Simulation summary

Calculations on ordered Zr0.5Ti0.5N in P4/mmm with GGA-PBEsol yield an electronic density of states near the Fermi level (within about 0.2 eV) of 0.400 states/eV per atom and an avg. Fermi velocity vF of 7.581 10⁵ m/s.
With GGA-PBEsol, we obtain for S substituting for P in MnCoP in Pnma (12.5% S) an electronic density of states near the Fermi level (within about 0.4 eV) of 0.519 states/eV per atom, a spin polarization near EF of -23.40 %, a net magnetic moment of the simulation cell (spin only) of 23.31 Bohr magnetons and a maximum site-projected spin moment of 2.550 Bohr magnetons.
Calculations on a neutral iron-site vacancy (6-fold site) in Fe5O8Zn in F-43m (28-atom supercell, referenced to the pure elements) with GGA-PBEsol (remark: doubtful) yield a formation energy of 1.73 eV.
With GGA-PBEsol, we obtain for CoNi2Si6 in P-3m1 a volume per atom of 12.7 Å³ per atom.
Calculations on a (11-20) slab of AsBiMn2 in P-6m2 (3.8 Å thick layer) with GGA-PBEsol yield an electronic density of states near the Fermi level (within about 0.2 eV) of 0.760 states/eV per atom, a spin polarization near EF of -9.41 % and a maximum site-projected spin moment of 3.029 Bohr magnetons.
With GGA-PBEsol, we obtain for a sheet of FeNbSe4 in Cm (2 layers) (remark: doubtful) an electronic density of states near the Fermi level (within about 0.2 eV) of 0.300 states/eV per atom.
Calculations on Ga4B2Sb5P in P1 with r2SCAN meta-GGA (remark: doubtful: the gap is so narrow that the bands may be inverted) yield a hole effective mass (harmonic mean over directions) of 0.124 mₑ.
Calculations on a silicon-for-boron substitution in low-pressure magnesium boron nitride (1-in-8 replacement) with r2SCAN meta-GGA yield a net magnetic moment of the simulation cell (spin only) of 1 Bohr magnetons and a maximum site-projected spin moment of 0.125 Bohr magnetons.
With GGA-PBEsol, we obtain for C4HfY in Pmmm a lattice parameter a of 2.733 angstrom, a length of lattice vector b of 3.619 angstrom and a lattice parameter c of 6.118 angstrom.
With r2SCAN meta-GGA, we obtain for AlAsBiGa in I2_12_12_1 (remark: doubtful: it includes the strain energy of another functional's geometry) a ΔH_mix relative to GaAlBi2 (P-4m2) and GaAlAs2 (P-4m2) of 33.62 meV per atom.
Calculations on a (0001) slab of trititanium aluminide in P6_3/mmc (9.2 Å thick layer) with GGA-PBEsol yield a workfunction of 4.33 eV.
Calculations on a (11-20) slab of AsBr2Pb2Rb in P-6m2 (6.4 Å thick layer) with MACE-MPA-0 (machine-learned potential) yield a surface energy per unit area of 0.28 J m⁻².